Computed values

We ran RPBE on r2SCAN+rVV10 geometries on a short-circuited W(110)/Hf0.5Zr0.5O2(001)/W(110) capacitor with a polar Pca2_1 film (8 cation planes thick, ordered alloy, bcc W strained to fit the film, abrupt single-domain model, polarization counted from cubic fluorite, with 1/2 O removed and 1/2 F added for each outermost cation at its top interface, at the bottom electrode) (remark: the same calculation in r2SCAN+rVV10 missed its lab check; includes any change in the interface's bonding) and found that its n-type SBH difference between polarization states (away from minus toward the electrode) is -0.23 eV.

We ran RPBE on r2SCAN+rVV10 geometries on a shorted capacitor of tetragonal (P4mm) BaTiO3 (001) between SrO-ended SrIrO3(001) electrodes (17 cation planes thick, ending in TiO2, cubic perovskite SrIrO3 strained to fit the film, abrupt single-domain model) (remark: the same calculation in r2SCAN+rVV10 missed its lab check; a band edge may be pinned at the Fermi level; includes any change in the interface's bonding) and found that its n-type SBH difference between polarization states (away from minus toward the electrode) is 0.59 eV.